delafossite cuprous chromite(01$\bar{1}$2) slab
functional: RPBE
ΔE_O (RPBE): 0.74 eV
energy of adsorption of CO (GGA-RPBE): -0.46 eV
relative adsorption energy E$_{ad}$(O) − E$_{ad}$(CO) at the RPBE level: 1.21 eV

trigonal Na$_2$PdPtIn(0001) slab in #156
functional: RPBE
remark: relaxed again to a volume 10% larger than its try's
ΔE_O (RPBE): 0.53 eV
energy of adsorption of CO (GGA-RPBE): -1.11 eV
relative adsorption energy E$_{ad}$(O) − E$_{ad}$(CO) at the RPBE level: 1.64 eV

tetragonal Ni$_5$AlP in #123, slab: large
functional: RPBE
remark: +0.05 eV on another face
ΔE_O (RPBE): -0.17 eV

trigonal NiPt$_2$(0001) slab in #164, slab: large
functional: RPBE
ΔE_O (RPBE): 2.23 eV
energy of adsorption of OOH (GGA-RPBE): 4.33 eV
relative adsorption energy E$_{ad}$(O) − E$_{ad}$(OOH) at the RPBE level: -2.10 eV

cubic Tl$_2$Rh$_2$O$_7$(111) slab in #227
functional: RPBE
ΔE_O (RPBE): 2.55 eV
ΔE_Cl (RPBE): 0.10 eV
difference in energy of adsorption (O minus Cl) at the GGA-RPBE level: 2.45 eV

cubic LaPt$_4$Au(111) slab in #216, slab: large
functional: RPBE
ΔE_O (RPBE): 0.69 eV

CuPt7Sn8Te8 in P1, (101) surface
functional: RPBE
ΔE_O (RPBE): 0.66 eV
energy of adsorption of CO (GGA-RPBE): -0.68 eV
relative adsorption energy E$_{ad}$(O) − E$_{ad}$(CO) at the RPBE level: 1.34 eV

MgCr4Pd5Pt2 in P4/mmm, (001) surface
functional: RPBE
ΔE_O (RPBE): 0.44 eV
energy of adsorption of CO (GGA-RPBE): -1.08 eV
relative adsorption energy E$_{ad}$(O) − E$_{ad}$(CO) at the RPBE level: 1.52 eV

trigonal CoPdPt(0001) slab in #156, slab: large
functional: RPBE
ΔE_O (RPBE): 2.05 eV

orthorhombic YGe$_3$(131) slab in #63, slab: large
functional: RPBE
ΔE_O (RPBE): -0.97 eV

monoclinic Ti$_{18}$Al$_5$Sn$_7$N$_9$(001) slab in #8
functional: RPBE
ΔE_O (RPBE): 0.01 eV

orthorhombic Mn$_2$FeRh$_2$Pd$_2$Pb(001) slab in #59
functional: RPBE
ΔE_O (RPBE): 0.88 eV

orthorhombic Y$_2$Ge$_5$(114) slab in #71, slab: large
functional: RPBE
ΔE_O (RPBE): -0.97 eV

rhombohedral Ba$_2$Cu$_3$Ag$_{14}$(10$\bar{1}$1) slab in #166
functional: RPBE
remark: relaxed again to a volume 8% larger than its try's
ΔE_O (RPBE): 0.07 eV
energy of adsorption of CO (GGA-RPBE): -0.69 eV
relative adsorption energy E$_{ad}$(O) − E$_{ad}$(CO) at the RPBE level: 0.76 eV

trigonal Fe$_2$Pd$_7$(2$\bar{1}$$\bar{1}$1) slab in #162, slab: large
functional: RPBE
ΔE_O (RPBE): 0.57 eV

hexagonal Hf$_3$Ti$_3$BBi$_2$(10$\bar{1}$0) slab in #189
functional: RPBE
ΔE_O (RPBE): -2.86 eV